First-principles data

Within r2SCAN meta-GGA, Sn on Hf's site next to Ta on Hf's site in monoclinic HfO2 (P21/c) (net spin 0 μB at charge -1 and 1 μB at charge -2, in a metastable form at charge -1) (remark: the host also self-traps holes; such values missed their lab check) is found to have an emission width at 0 K (hole capture at charge -2) of 0.48 eV. The band of the Si-O stretch of OH bonded to Hf and Si (one mode per cell) at the reacting site after the step O-HfBr3* + NH3 → O-HfBr2(NH2)* + HBr (earlier: HfBr4 binds at O-H and loses Br as HBr) on α-cristobalite SiO2(101) with 4.9 single silanols per nm² (1.6 nm² cell) was studied in DFT (PBEsol) (remark: not checked against measurements; another conformer than in r2SCAN+rVV10; the product may have lower forms), where its infrared intensity (per cell, field normal to the surface) equals 58 km/mol. gaseous RhOI2 (name: diiodooxorhodium) was studied in G0W0@ωB97X-D3(BJ)//ωB97X-D3(BJ) (remark: not checked against measurements), where its binding energy of occupied level 1 (counted from the highest, with levels of like energy grouped) equals 9.3 eV, its binding energy of occupied level 2 (counted from the highest, with levels of like energy grouped) equals 9.5 eV, its binding energy of occupied level 3 (counted from the highest, with levels of like energy grouped) equals 9.7 eV, its binding energy of occupied level 4 (counted from the highest, with levels of like energy grouped) equals 10.0 eV, its binding energy of occupied level 5 (counted from the highest, with levels of like energy grouped) equals 10.1 eV and its binding energy of occupied level 6 (counted from the highest, with levels of like energy grouped) equals 10.5 eV. Within rev-vdW-DF2//r²SCAN+rVV10, the reaction Hf* + 4 F* + Htfac(g) → Hf vacancy + HfF3(tfac)(g) + HF(g) (tfac = trifluoroacetylacetonate) at a top Hf atom (originally bonded to 6 F; already out on the surface, 6.3 Å from its lattice site) on HfO₂(-111) (monoclinic, fluorinated surface, 18.3 F/nm²) (1.31 nm² supercell with the surface rebuilt) (remark: r2SCAN+rVV10 missed its lab check on which materials etch; the surface has many rebuilt forms, and lower ones may exist; the surface is metastable, as it has a lower form) is found to have an overall reaction energy per atom removed of 1.96 eV. Within r2SCAN meta-GGA, an In atom (bonded to 6 O; 3.90 Å from the defect) at an O vacancy holding one H (charge +1; as H on metal; the missing O was bonded to 3 In and 1 Ga; nearest metals In at 2.1 Å, Ga at 2.2 Å, In at 2.2 Å, In at 2.5 Å and In at 3.4 Å) in a-InGaO (In:Ga = 3:1) (remark: such values missed their lab check, which had only other elements; a learned potential made the glass; the sign means little, as η is near 1) is found to have a quadrupole coupling C_Q of ¹¹⁵In of -188 MHz and a field-gradient asymmetry η of 0.99. Within DFT (PBEsol), the band of the symmetric Mo-O stretch of O bonded to Mo (one mode per cell) at the reacting site after the step Ge-H* + MoO2Cl2 → Ge-MoO2Cl* + HCl on hydrogen-terminated germanium (111) with one hydrogen atom on every surface atom (computational cell 1.2 nm² in area) (remark: the product may have lower forms) is found to have a harmonic wavenumber of 992 cm-1. Chlorine at the carbon position adjacent to vanadium at the silicon position in 4H-SiC (P6₃mc) (4H polytype, charge +2, spin 1, on the quasi-cubic site of C and the quasi-cubic site of Si, about C3v symmetry, nucleus: C with 4 Si at 1.93 to 1.96 Å and 1 V at 2.41 Å, 2.41 Å from the atom with the most spin) was studied in DD-PBE0 on HSE06 geometries, where its isotropic ¹³C hyperfine coupling a equals -3.47 MHz, its axial ¹³C hyperfine coupling b (A∥ = a + 2b) equals 0.07 MHz and its net spin on the atom (in its Voronoi cell) equals 0.022 electrons. Al(C2H5)3 adsorbed on Al-terminated Al3Ti(110) precovered with 10.0 Cl per nm² (1.4 nm² cell) was studied in rev-vdW-DF2 (remark: the surface itself rearranges; the layer has a lower arrangement that the search missed; may include a further rebuilding of the surface), where its net Bader charge on the adsorbate equals 0.02 e, its work function change on adsorption equals 0.18 eV and its highest harmonic wavenumber of the adsorbate equals 2986 cm-1. Within r2SCAN meta-GGA, an ordered alloy with Sb substituting for 1 of 16 Mo atoms in Mo (Im-3m) (charge-neutral Mo₁₅Sb cell with Pm-3m symmetry) (remark: good to about 1 Å³) is found to have a volume change per Sb atom (from the pure host) of 3.8 Å³. Within B3LYP-D4/C-PCM, the first transition state in the aqueous cleavage of the Ge-O bond of Ge(OH)3-OSiH3 (a cluster model of SiGe's oxide) by H3PO4 (no further explicit waters, etchant at 1 mol/L, associative path; at this point: Ge-O forms and H transfer) is found to have a Ge-O distance (bond to the leaving group) of 1.903 Å, a magnitude of the imaginary frequency of 436 cm-1, a Ge-O distance (forming bond) of 1.997 Å and an angle between the forming bond and the bond to the leaving group of 85 degrees. The etch step (*Si)2(*SiI)SiI + HF(g) → (*Si)2(*SiI)SiF + HI(g) (HF replacing I) on (2×1) Si(100) with one iodine atom chemisorbed on each atom of the surface dimers (simulation box with 1.18 nm² in-plane area) was studied in transition-state theory on rev-vdW-DF2//r²SCAN+rVV10 (remark: r2SCAN+rVV10 missed its lab check on barriers; includes the strain of a crowded layer), where its log10 of the rate of crossing the barrier in s⁻¹ (from the gas at 1 Torr, per free site, 25 °C) equals -10.8, its log10 of the rate of crossing the barrier in s⁻¹ (from the gas at 1 Torr, per free site, 250 °C) equals -5.0, its log10 of the rate of crossing the barrier in s⁻¹ (from the gas at 1 Torr, per free site, 600 °C) equals -1.7, its log10 of the rate constant of crossing the barrier in s⁻¹ (from the adsorbed state, 25 °C) equals -5.2 and its log10 of the rate constant of crossing the barrier in s⁻¹ (from the adsorbed state, 250 °C) equals 1.8. Within r²SCAN+rVV10//rev-vdW-DF2, the elementary step RuOF₄* → RuOF₃* + F* on Al-covered Ru(0001) with 13.8 preadsorbed Al atoms per nm² (slab area 1.02 × 10⁻¹⁴ cm² per cell) (remark: the same calculation in rev-vdW-DF2 missed its lab check on clean surfaces' barriers; an adsorbed state may be short-lived; it may split as it lands; further bonds break past the saddle) is found to have an activation barrier from the adsorbed reactant of 0.30 eV. An In atom (bonded to 6 O; to 7 O without the defect; 3.15 Å from the defect) at interstitial H (charge -1; as a hydroxyl; nearest metals Ga at 2.4 Å, In at 2.6 Å, Ga at 2.8 Å, In at 3.0 Å and In at 3.1 Å) in a-InGaO (In:Ga = 2:1) was studied in HSE06 on r²SCAN geometries (remark: such values missed their lab check, which had only other elements; a learned potential made the glass; metals trap two of the electrons, and in HSE06 such forms are almost never as stable as charge +1), where its quadrupole coupling C_Q of ¹¹⁵In equals 328 MHz. cerium-doped ZrO₂ in the polar Pca2_1 phase, Ce on 12.5% of cation sites (Zr₂₈Ce₄O₆₄ SQS (one configuration), (111) film strained biaxially by -2%, collective polarization reversal with role reversal of polar and spacer layers) was studied in HSE06 on r²SCAN+rVV10 geometries (remark: not checked against measurements), where its switching barrier equals 11.0 meV per formula unit. Within RPBE//rev-vdW-DF2, OOH on Cp-precovered Ir(111) (1.9 Cp/nm²) (slab area 1.61 × 10⁻¹⁴ cm² per cell) (remark: the same calculation in rev-vdW-DF2 missed its lab check on clean surfaces; an adsorbed state may be short-lived; the layer has a lower arrangement that the search missed) is found to have a formation energy (against H2O(g) and H2(g)) of 3.69 eV. The beryllium-chlorine pair (Be_Ga–Cl_O) in beta-Ga₂O₃ (charge +1, spin 1/2, on the Ga site with 4 O at a mean 1.84 Å and the O site with 3 Ga at a mean 1.91 Å, about C1 symmetry, nucleus: Ga with 6 O at 1.91 to 2.10 Å, 2.1 Å from the atom with the most spin) was studied in PBEsol on HSE06 geometries, where its net spin on the atom (in its Voronoi cell) equals -0.004 electrons. Al(dmap)(CH3)2 adsorbed on Al-terminated NiAl(100) (dmap: 1-dimethylamino-2-propoxide) was studied in detailed balance with unit sticking on optB88-vdW//rev-vdW-DF2 (remark: the same calculation in rev-vdW-DF2 missed its lab check on binding energies; some starts fell apart, so it may be short-lived), where its log10 of the desorption rate constant in s⁻¹ (200 °C) equals -4.6, its log10 of the desorption rate constant in s⁻¹ (300 °C) equals -0.4 and its log10 of the desorption rate constant in s⁻¹ (400 °C) equals 2.5. monoclinic ZrO₂ (P21/c) with Mg on 3.12% of its metal sites, 1.56% of its O sites vacant as charge compensation and an extra 1.56% vacant without it (0 GPa, Zr₃₁MgO₆₂ quasirandom supercell, single configuration) was studied in r²SCAN+rVV10 (remark: not checked against measurements), where its shortest edge of the pseudocubic cell equals 5.135 Å, its middle edge of the pseudocubic cell equals 5.215 Å and its longest edge of the pseudocubic cell equals 5.292 Å. Within r2SCAN meta-GGA, monoclinic (P21/c) HfO2 with La on 6.25% of the cation sites and compensating vacancies on 1.56% of the O sites (clamped to the polar phase's (111) plane at +3% biaxial strain, in its own lowest orientation, one quasi-random Hf30La2O63 cell) (remark: not checked against measurements) is found to have a shortest edge of the pseudocubic cell of 5.015 Å, a middle edge of the pseudocubic cell of 5.186 Å and a longest edge of the pseudocubic cell of 5.351 Å. One impact of a neutral 15 eV Ar atom on Cl-terminated Si₀.₅Ge₀.₅(100)-(2×1) (one Cl per dimer atom) (perpendicular incidence, target point 0.1 Å from the highest Si, line 0.64 Å from Cl lying 1.9 Å above the top and 0.10 Å from Si lying at the top, substrate at 0 K) was studied in r²SCAN molecular dynamics (remark: one trajectory, not a mean), where its greatest recoil energy of any of the slab's Cl atoms equals 8.57 eV. Within HSE06 hybrid DFT, the lanthanum-vacancy pair (La_Al–V_O) in sapphire (Al₂O₃) (charge +1, spin 1/2, about C1 symmetry, nucleus: Al with 5 O at 1.78 to 2.00 Å, 2.94 Å from the atom with the most spin) (remark: the sign means little, as η is near 1) is found to have a quadrupole coupling eQVzz/h of ²⁷Al of 4.07 MHz and a field-gradient asymmetry η of 0.90. Within r²SCAN+rVV10//rev-vdW-DF2, the reaction CCHCHCHC* → CCHCCHC* + H* on Si-terminated TiSi(210) (axes b < c < a) (remark: not checked against measurements) is found to have a reaction energy (each species adsorbed separately) of 0.37 eV. Within DFT (PBEsol), polar orthorhombic ZrO₂ (space group Pca2_1) with 6.25% of the cations replaced by Mg and 6.25% by W (0 GPa, Zr₂₈Mg₂W₂O₆₄ quasirandom supercell, single configuration) (remark: not checked against measurements) is found to have a Hill bulk modulus of 189 GPa and a Hill shear modulus of 95 GPa. An In atom (bonded to 6 O; 3.78 Å from the defect) at interstitial H (charge +1; as a hydroxyl; nearest metals In at 2.5 Å, Zn at 2.5 Å, Zn at 2.8 Å, In at 2.9 Å and In at 3.0 Å) in In-Ga-Zn oxide (amorphous, 3:2:1 metal atomic ratio) was studied in HSE06 on r²SCAN geometries (remark: such values missed their lab check, which had only other elements; a learned potential made the glass), where its quadrupole coupling C_Q of ¹¹⁵In equals 171 MHz. A Co atom (bonded to 4 C and Co) of intact adsorbed Co2(CO)8 on bare CoSi2(111), ending in a Si-Co-Si trilayer (coverage 0.91 per nm²) was studied in PBEsol ΔSCF on r²SCAN+rVV10 geometries (remark: its lab check passed, but had no case like this; its calibration, in a metal, may not carry over; at best metastable, as a reacted form is lower; a charge-transfer final state, so the main line may lie higher; less sure for a transition metal in a compound), where its core-level Co 2p3/2 binding energy (from the Fermi level, calibrated to one measured line) equals 780.43 eV. A Zn atom (neighbours O at 1.85, 1.90 and 1.94 Å; nearest metal Zn at 2.73 Å; 2.59 Å from the defect) at an O vacancy (charge +2; the missing O was bonded to 1 In and 3 Zn; nearest metals Zn at 2.3 Å, In at 2.3 Å, Zn at 2.6 Å, Zn at 2.7 Å and Zn at 2.7 Å) in a-InZnO (In:Zn = 1:3) was studied in HSE06 on r²SCAN geometries (remark: such values missed their lab check; a learned potential made the glass), where its quadrupole coupling C_Q of ⁶⁷Zn equals 51.9 MHz and its field-gradient asymmetry η equals 0.55. Within ωB97M-V/SMD//B3LYP-D4, Si–Si bond cleavage in SiH(OH)₂-SiH₃ (a cluster model of silicon) via acid hydrolysis with aqueous H₃O⁺ (3 additional explicit water molecules, 1 M etchant, direct pathway without adduct formation) (remark: this method missed its lab check; probably too high, as the hydronium must stay beside the bond) is found to have a gas-phase electronic part of the Gibbs energy barrier at 25 °C of 244.9 kJ/mol, a continuum solvation part of the Gibbs energy barrier at 25 °C of -167.7 kJ/mol, a zero-point part of the Gibbs energy barrier at 25 °C of 7.8 kJ/mol, a thermal enthalpy part of the Gibbs energy barrier at 25 °C of -5.2 kJ/mol and an entropic (-TΔS) part of the Gibbs energy barrier at 25 °C of 61.0 kJ/mol. The mean spectrum of 8 random O atoms in a-InZnO (In:Zn = 2:1) (pristine, quenched model 4, 1 eV broadening, energies calibrated against the measured ZnO peak) was studied in LAK with a full core hole on r²SCAN geometries (remark: not checked against measurements; a learned potential made the glass), where its peak cross-section of the O K-edge absorption (1st of 2 peaks) equals 1.03 Mb and its peak cross-section of the O K-edge absorption (2nd of 2 peaks) equals 0.70 Mb. Within DD-r²SCAN, the indium-vacancy pair (In_Zn–V_Zn) in zincite (ZnO) (N↑ − N↓ equivalent to 1 μB at q = 0 and 0 μB at q = -1) is found to have a transition level above valence band (0/-1) of 1.32 eV and a transition level below conduction band (0/-1) of 2.03 eV. The band of the C-C stretch of CH bonded to two C and Co (the lower in wavenumber of 2 such; one mode per cell) at the reacting site after the step CoCp(CO)2 → Co(C5H5)(CO)* + CO* on uncovered (111) face of rhodium (computational cell 1.0 nm² in area) was studied in r²SCAN+rVV10 (remark: the product may have lower forms), where its mean length of the stretching bonds equals 1.426 Å and its Cartesian force constant between the bond's two atoms (along the bond) equals 27.7 eV/Å². Within HSE06 hybrid DFT, the yttrium-yttrium pair (Y_Al–Y_Al) in wurtzite AlN (charge -1, spin 1/2, about Cs symmetry, nucleus: Al with 4 N at 1.86 to 1.94 Å, 3.08 Å from the atom with the most spin) (remark: the isotropic part lacks core polarization) is found to have an isotropic ²⁷Al hyperfine coupling a of 30.0 MHz and an axial ²⁷Al hyperfine coupling b (A∥ = a + 2b) of 8.85 MHz. Within r²SCAN+rVV10, the etch step (*N)SiF3 + HCl(g) → *NH + SiClF3(g) (HCl breaking the last Si-N back bond; once the site has reacted with 2 HF) on β-Si₃N₄(0001) slab capped with 6.0 OH/nm² and 6.0 NH/nm² (simulation box with 1.50 nm² in-plane area) (remark: a proton is already shared or passed in the adsorbed state; other bonds change too; the reference surface relaxed to a lower form; the surface is metastable, as it has a lower form) is found to have a zero-point correction to the activation barrier (from the adsorbed state) of -0.14 eV and a zero-point correction to the adsorption energy before reaction of 0.14 eV.